Simulation summary

ωB97M-V/SMD//B3LYP-D4 with no outer waters run on aqueous conversion of [MoO(C6H4O2)(OH)(H2O)] (distorted trigonal bipyramidal, doublet, ligand bound by 2 phenolic O) to [MoO(C6H4O2)(OH)(H2O)2] (octahedral, doublet, ligand bound by 2 phenolic O), balanced by liquid water; ligand, in any protonation state: catecholate (remark: not checked against measurements) finished: standard Gibbs free energy change at 25 °C = 5.6 kJ/mol
ωB97M-V/SMD//B3LYP-D4 with no outer waters run on the aqueous conversion of [Ru(C10H12N2O8)(H2O)]²⁻ (octahedral, singlet, ligand bound by 2 amine N and 3 carboxyl O) to [Ru(C10H12N2O8)]²⁻ (octahedral, singlet, ligand bound by 2 amine N and 4 carboxyl O), balanced by liquid water; ligand, in any protonation state: ethylenediaminetetraacetate (remark: not checked against measurements) finished: standard Gibbs free energy change at 25 °C = -12.3 kJ/mol
LC-ωPBE-D3(BJ)/SMD//B3LYP-D4 with no outer waters run on aqueous conversion of [Ge(HPO4)(H2PO4)(OH)3(H2O)]²⁻ (octahedral, singlet, ligand bound by 2 phosphoryl O, protonated at phosphoryl O ×3) to [Ge(HPO4)2(OH)2]²⁻ (tetrahedral, singlet, ligand bound by 2 phosphoryl O, protonated at phosphoryl O ×2), balanced by liquid water; ligand, in any protonation state: phosphate (remark: not checked against measurements) finished: standard Gibbs free energy change at 25 °C = -24.9 kJ/mol
r2SCAN-D4/SMD//B3LYP-D4 with no outer waters run on aqueous conversion of [Zr(C3H4O3)(H2O)6]²⁺ (square antiprismatic, singlet, ligand bound by 1 alcohol O and 1 carboxyl O) to [Zr(C3H5O3)(OH)(H2O)4]²⁺ (pentagonal bipyramidal, singlet, ligand bound by 1 alcohol OH and 1 carboxyl O, protonated at coordinated alcohol O), balanced by liquid water; ligand, in any protonation state: L-lactate (remark: not checked against measurements) finished: standard Gibbs free energy change at 25 °C = 3.3 kJ/mol
r2SCAN-D4/SMD//B3LYP-D4 with no outer waters run on aqueous conversion of [MoO2(C4H4O5)(OH)(H2O)]⁻ (distorted octahedral, singlet, ligand bound by 1 alcohol O and 1 carboxyl O, protonated at carboxyl O) to [MoO2(C4H4O5)(OH)]⁻ (trigonal bipyramidal, singlet, ligand bound by 1 alcohol O and 1 carboxyl O, protonated at carboxyl O), balanced by liquid water; ligand, in any protonation state: L-malate (remark: not checked against measurements) finished: standard Gibbs free energy change at 25 °C = 0.9 kJ/mol
LC-ωPBE-D3(BJ)/SMD//B3LYP-D4 with no outer waters run on aqueous conversion of [Hf(HPO4)2(OH)(H2O)2]⁻ (pentagonal bipyramidal, singlet, ligand bound by 4 phosphoryl O, protonated at phosphoryl O ×2) to [Hf(HPO4)(H2PO4)(OH)2(H2O)3]⁻ (pentagonal bipyramidal, singlet, ligand bound by 2 phosphoryl O, protonated at phosphoryl O ×3), balanced by liquid water; ligand, in any protonation state: phosphate (remark: not checked against measurements) finished: standard Gibbs free energy change at 25 °C = 22.1 kJ/mol
LC-ωPBE-D3(BJ)/SMD//B3LYP-D4 with no outer waters run on aqueous conversion of [Ge(C7H5O3)(OH)3(H2O)] (trigonal bipyramidal, singlet, ligand bound by 1 carboxyl O, protonated at phenolic O) to [Ge(C7H5O3)(OH)3] (tetrahedral, singlet, ligand bound by 1 carboxyl O, protonated at phenolic O), balanced by liquid water; ligand, in any protonation state: salicylate (remark: not checked against measurements) finished: standard Gibbs free energy change at 25 °C = -21.7 kJ/mol
LC-ωPBE-D3(BJ)/SMD//B3LYP-D4 with no outer waters run on aqueous conversion of [LaCl2(OH)(H2O)4] (distorted pentagonal bipyramidal, singlet) to [LaCl2(OH)(H2O)6] (tricapped trigonal prismatic, singlet), balanced by liquid water (remark: not checked against measurements) finished: standard Gibbs free energy change at 25 °C = 20.4 kJ/mol
LC-ωPBE-D3(BJ)/SMD//B3LYP-D4 with no outer waters run on aqueous conversion of [WO3(C2H3NO2)]²⁻ (distorted trigonal bipyramidal, singlet, ligand bound by 1 O on N and 1 carbonyl O) to [WO3(C2H3NO2)(H2O)]²⁻ (octahedral, singlet, ligand bound by 1 O on N and 1 carbonyl O), balanced by liquid water; ligand, in any protonation state: acetohydroxamate (remark: not checked against measurements) finished: standard Gibbs free energy change at 25 °C = 17.9 kJ/mol
LC-ωPBE-D3(BJ)/SMD//B3LYP-D4 with no outer waters run on aqueous conversion of [TiO(C9H7NO)(H2O)4]²⁺ (distorted octahedral, singlet, ligand bound by 1 phenolic O, protonated at ring N) to [TiO(C9H7NO)(H2O)3]²⁺ (trigonal bipyramidal, singlet, ligand bound by 1 phenolic O, protonated at ring N), balanced by liquid water; ligand, in any protonation state: 8-hydroxyquinolinate (remark: not checked against measurements) finished: standard Gibbs free energy change at 25 °C = -1.3 kJ/mol
ωB97M-V/SMD//B3LYP-D4 with no outer waters run on the aqueous conversion of [Hf(C4H2O4)(OH)2(H2O)5] (dodecahedral, singlet, ligand bound by 1 carboxyl O) to [Hf(C4H3O4)(OH)3(H2O)2] (octahedral, singlet, ligand bound by 1 carboxyl O, protonated at carboxyl O), balanced by liquid water; ligand, in any protonation state: maleate (remark: not checked against measurements) finished: standard Gibbs free energy change at 25 °C = -15.0 kJ/mol
PBE0-D3(BJ)/SMD//B3LYP-D4 with no outer waters run on the aqueous conversion of [Co(C2HO4)(H2O)5]²⁺ (octahedral, singlet, ligand bound by 1 carboxyl O, protonated at carboxyl O) to [Co(C2H2O4)(OH)(H2O)3]²⁺ (octahedral, quintet, ligand bound by 2 carboxyl O, protonated at carboxyl O ×2), balanced by liquid water; ligand, in any protonation state: oxalate (remark: not checked against measurements) finished: standard Gibbs free energy change at 25 °C = 16.7 kJ/mol
ωB97M-V/SMD//B3LYP-D4 with no outer waters run on aqueous conversion of [Ru(NH3)5(H2O)2]⁴⁺ (capped trigonal prismatic, singlet) to [Ru(NH3)5(H2O)]⁴⁺ (octahedral, triplet), balanced by liquid water (remark: not checked against measurements) finished: standard Gibbs free energy change at 25 °C = 10.9 kJ/mol
LC-ωPBE-D3(BJ)/SMD//B3LYP-D4 with no outer waters run on the aqueous conversion of [Ti(SO4)(H2O)5]⁺ (octahedral, doublet, ligand bound by 1 sulfuryl O) to [Ti(HSO4)(OH)(H2O)4]⁺ (octahedral, doublet, ligand bound by 1 sulfuryl O, protonated at sulfuryl O), balanced by liquid water; ligand, in any protonation state: sulfate (remark: not checked against measurements) finished: standard Gibbs free energy change at 25 °C = 15.8 kJ/mol
PBE0-D3(BJ)/SMD//B3LYP-D4 with no outer waters run on aqueous conversion of [VO(C4H4O6)(OH)(H2O)2] (distorted octahedral, singlet, ligand bound by 1 alcohol O and 1 carboxyl O, protonated at alcohol O and carboxyl O) to [VO(C4H4O6)(OH)(H2O)] (octahedral, singlet, ligand bound by 1 alcohol O, 1 alcohol OH and 1 carboxyl O, protonated at carboxyl O and coordinated alcohol O), balanced by liquid water; ligand, in any protonation state: L-tartrate (remark: not checked against measurements) finished: standard Gibbs free energy change at 25 °C = 3.7 kJ/mol
ωB97M-V/SMD//B3LYP-D4 with 12 explicit outer waters and a learned potential's vibrations run on aqueous conversion of [Mn(C6H4O2)(OH)(H2O)3]⁻ (octahedral, sextet, ligand bound by 2 phenolic O) to [Mn(C6H4O2)(OH)(H2O)2]⁻ (trigonal bipyramidal, sextet, ligand bound by 2 phenolic O), balanced by liquid water; ligand, in any protonation state: catecholate (remark: not checked against measurements; unsure by about 10 kJ/mol) finished: standard Gibbs free energy change at 25 °C = 10.0 kJ/mol
PBE0-D3(BJ)/SMD//B3LYP-D4 with no outer waters run on aqueous conversion of [Bi(H2PO4)2(H2O)4]⁺ (distorted pentagonal pyramidal, singlet, ligand bound by 2 phosphoryl O, protonated at phosphoryl O ×4) to [Bi(H2PO4)2(H2O)3]⁺ (square pyramidal, singlet, ligand bound by 2 phosphoryl O, protonated at phosphoryl O ×4), balanced by liquid water; ligand, in any protonation state: phosphate (remark: not checked against measurements) finished: standard Gibbs free energy change at 25 °C = 4.6 kJ/mol
ωB97M-V/SMD//B3LYP-D4 with no outer waters run on aqueous conversion of [Te(C3H3O4)(OH)3] (seesaw, singlet, ligand bound by 1 carboxyl O, protonated at carboxyl O) to [Te(C3H3O4)(OH)3(H2O)] (square pyramidal, singlet, ligand bound by 1 carboxyl O, protonated at carboxyl O), balanced by liquid water; ligand, in any protonation state: malonate (remark: not checked against measurements) finished: standard Gibbs free energy change at 25 °C = 14.8 kJ/mol
PBE0-D3(BJ)/SMD//B3LYP-D4 with no outer waters run on aqueous conversion of [WF4(OH)(H2O)]⁻ (octahedral, triplet) to [WF4(OH)(H2O)]⁻ (octahedral, singlet) (remark: not checked against measurements) finished: standard Gibbs free energy change at 25 °C = 86.6 kJ/mol
r2SCAN-D4/SMD//B3LYP-D4 with no outer waters run on aqueous conversion of [Y(C3H2O4)2(H2O)5]⁻ (square antiprismatic, singlet, ligand bound by 3 carboxyl O) to [Y(C3H2O4)2(H2O)4]⁻ (dodecahedral, singlet, ligand bound by 4 carboxyl O), balanced by liquid water; ligand, in any protonation state: malonate (remark: not checked against measurements) finished: standard Gibbs free energy change at 25 °C = -0.1 kJ/mol
PBE0-D3(BJ)/SMD//B3LYP-D4 with no outer waters run on the aqueous conversion of [TeO(C2H5NO2)(OH)2] (seesaw, singlet, ligand bound by 1 carboxyl O, protonated at amine N) to [TeO(C2H4NO2)(OH)] (seesaw, singlet, ligand bound by 1 amine N and 1 carboxyl O), balanced by liquid water; ligand, in any protonation state: glycinate (remark: not checked against measurements) finished: standard Gibbs free energy change at 25 °C = 19.0 kJ/mol
r2SCAN-D4/SMD//B3LYP-D4 with no outer waters run on aqueous conversion of [Sc(H3SiO4)(OH)(H2O)4]⁺ (octahedral, singlet, ligand bound by 1 O, protonated at O ×3) to [Sc(H3SiO4)(OH)(H2O)6]⁺ (dodecahedral, singlet, ligand bound by 1 O, protonated at O ×3), balanced by liquid water; ligand, in any protonation state: silicate (remark: not checked against measurements; a structure keeps a stray imaginary mode) finished: standard Gibbs free energy change at 25 °C = 34.1 kJ/mol
PBE0-D3(BJ)/SMD//B3LYP-D4 with no outer waters run on the aqueous conversion of [Cr(C6H4O2)(OH)(H2O)3] (octahedral, quartet, ligand bound by 2 phenolic O) to [Cr(C6H5O2)(OH)2(H2O)3] (octahedral, quartet, ligand bound by 1 phenolic O, protonated at phenolic O), balanced by liquid water; ligand, in any protonation state: catecholate (remark: not checked against measurements) finished: standard Gibbs free energy change at 25 °C = 26.5 kJ/mol
PBE0-D3(BJ)/SMD//B3LYP-D4 with no outer waters run on aqueous conversion of [Cd(C4H4O6)(OH)(H2O)2]⁻ (distorted octahedral, singlet, ligand bound by 2 alcohol OH and 1 carboxyl O, protonated at coordinated alcohol O ×2) to [Cd(C4H3O6)(H2O)4]⁻ (trigonal prismatic, singlet, ligand bound by 1 alcohol O and 1 carboxyl O, protonated at alcohol O), balanced by liquid water; ligand, in any protonation state: L-tartrate (remark: not checked against measurements) finished: standard Gibbs free energy change at 25 °C = 7.1 kJ/mol
ωB97M-V/SMD//B3LYP-D4 with 12 explicit outer waters and a learned potential's vibrations run on the aqueous conversion of [Co(C6H6O7)(H2O)3]⁺ (octahedral, singlet, ligand bound by 1 alcohol OH and 2 carboxyl O, protonated at carboxyl O and coordinated alcohol O) to [Co(C6H6O7)(H2O)3]⁺ (octahedral, singlet, ligand bound by 1 alcohol O and 2 carboxyl O, protonated at carboxyl O ×2), ligand, in any protonation state: citrate (remark: not checked against measurements; unsure by about 10 kJ/mol; a species may have a lower form) finished: standard Gibbs free energy change at 25 °C = 14.0 kJ/mol
ωB97M-V/SMD//B3LYP-D4 with no outer waters run on the aqueous conversion of [Cu(H2PO2)(H2O)2] (distorted T-shaped, singlet, ligand bound by 1 O) to [Cu(H2PO2)(H2O)] (linear, singlet, ligand bound by 1 O), balanced by liquid water; ligand, in any protonation state: hypophosphite (remark: not checked against measurements) finished: standard Gibbs free energy change at 25 °C = -1.5 kJ/mol
ωB97M-V/SMD//B3LYP-D4 with no outer waters run on aqueous conversion of [Ag(C3H3O4)(H2O)2] (distorted T-shaped, singlet, ligand bound by 1 carboxyl O, protonated at carboxyl O) to [Ag(C3H3O4)(H2O)] (linear, singlet, ligand bound by 1 carboxyl O, protonated at carboxyl O), balanced by liquid water; ligand, in any protonation state: malonate (remark: not checked against measurements) finished: standard Gibbs free energy change at 25 °C = -1.4 kJ/mol
PBE0-D3(BJ)/SMD//B3LYP-D4 with no outer waters run on aqueous conversion of [Si(C3H2O4)2(OH)2]²⁻ (octahedral, singlet, ligand bound by 4 carboxyl O) to [Si(C3H2O4)2(OH)2]²⁻ (trigonal bipyramidal, singlet, ligand bound by 3 carboxyl O), ligand, in any protonation state: malonate (remark: not checked against measurements) finished: standard Gibbs free energy change at 25 °C = 3.7 kJ/mol
LC-ωPBE-D3(BJ)/SMD//B3LYP-D4 with no outer waters run on aqueous conversion of [VO(C6H5O7)(OH)(H2O)]⁻ (distorted octahedral, singlet, ligand bound by 1 alcohol O and 2 carboxyl O, protonated at carboxyl O) to [VO2(C6H6O7)(H2O)]⁻ (trigonal bipyramidal, singlet, ligand bound by 1 alcohol O and 1 carboxyl O, protonated at carboxyl O ×2), balanced by liquid water; ligand, in any protonation state: citrate (remark: not checked against measurements) finished: standard Gibbs free energy change at 25 °C = -6.0 kJ/mol
ωB97M-V/SMD//B3LYP-D4 with no outer waters run on aqueous conversion of [VO(SO4)(H2O)4] (distorted octahedral, doublet, ligand bound by 1 sulfuryl O) to [VO(SO4)(H2O)3] (octahedral, doublet, ligand bound by 2 sulfuryl O), balanced by liquid water; ligand, in any protonation state: sulfate (remark: not checked against measurements) finished: standard Gibbs free energy change at 25 °C = 0.7 kJ/mol
r2SCAN-D4/SMD//B3LYP-D4 with no outer waters run on aqueous conversion of [Ni(C3H4N2)2(OH)(H2O)3]⁺ (octahedral, triplet, ligand bound by 2 ring N, protonated at ring N ×2) to [Ni(C3H4N2)2(OH)(H2O)]⁺ (square planar, singlet, ligand bound by 2 ring N, protonated at ring N ×2), balanced by liquid water; ligand, in any protonation state: imidazole (remark: not checked against measurements) finished: standard Gibbs free energy change at 25 °C = 35.6 kJ/mol
LC-ωPBE-D3(BJ)/SMD//B3LYP-D4 with no outer waters run on aqueous conversion of [Sn(SO4)2]²⁻ (distorted pyramidal, with the ion at the apex, singlet, ligand bound by 4 sulfuryl O) to [Sn(SO4)2(H2O)]²⁻ (seesaw, singlet, ligand bound by 3 sulfuryl O), balanced by liquid water; ligand, in any protonation state: sulfate (remark: not checked against measurements) finished: standard Gibbs free energy change at 25 °C = 3.1 kJ/mol